Simulation summary

formula & case & method & remark & number of contacts per unit area between film O and electrode Rh atoms [per nm²] & closest O(film)···Rh(electrode) contact [Å] & average contact length d$_{avg}$ from oxygen in the film to rhodium in the electrode [Å] & number of contacts per unit area between film Zr and electrode Rh atoms [per nm²] & closest Zr(film)···Rh(electrode) contact [Å] & average contact length d$_{avg}$ from zirconium in the film to rhodium in the electrode [Å] \\
\hline
a shorted capacitor of tetragonal (P4mm) PbZr0.5Ti0.5O3 (001) between Rh-ended RhAl(001) electrodes & 16 cation planes thick, ending in (Zr,Ti)O2 below and PbO above, ordered alloy, CsCl-type RhAl strained to fit the film, abrupt single-domain model, polarized toward the top interface, at the interface that the polarization points away from & r²SCAN+rVV10 & not checked against measurements; the electrode is strained by up to 5.2% & 12.6 & 2.05 & 2.05 & 12.6 & 3.09 & 3.10 \\
a shorted capacitor of tetragonal (P4mm) PbZr0.5Ti0.5O3 (001) between Rh(001) electrodes & 17 cation planes thick, ending in (Zr,Ti)O2, ordered alloy, fcc Rh strained to fit the film, abrupt single-domain model, at the interface that the polarization points toward & r²SCAN+rVV10 & not checked against measurements; the electrode is strained by up to 6.0% & 6.3 & 2.14 & 2.15 & 15.7 & 2.54 & 3.17 \\